compound & symmetry & functional & remark & ΔE_mix vs. F-43m TiAuAl and F-43m TiAuTl [meV/atom] \\
\hline
Ti4Au4Al3Tl & P-43m & LDA & doubtful: it includes the strain energy of another functional's geometry & -1.840 \\
Ti4Au4AlTl3 & #215 & LDA & doubtful: it includes the strain energy of another functional's geometry & -10.94 \\